Calculated properties

Mg7ReP4N12 in P1 (far pair) was studied in HSE06, where its calculated largest energy gap near the Fermi level equals 1.928 eV, its calculated E_LUMO − E_HOMO equals 1.928 eV, its total spin moment per cell equals 6 Bohr magnetons, its largest local spin magnetic moment μ_spin equals 1.580 Bohr magnetons and its pair interaction energy (negative = attractive) equals 0.004 eV. The (110) surface plane of SrGeV₂O₈ in C2/m (9.2 Å film) was studied in HSE06, where its surface energy equals 0.78 J m-2. Within SCAN+rVV10, MnSn₂O₂Cl₂ in C2/m (remark: not the ground state) is found to have a largest local spin magnetic moment μ_spin of 4.491 Bohr magnetons. Within PBEsol+D3, the (100) surface of Cs2MgI4 in I4/mmm (8.7 Å film) is found to have an ionization potential of 4.76 eV.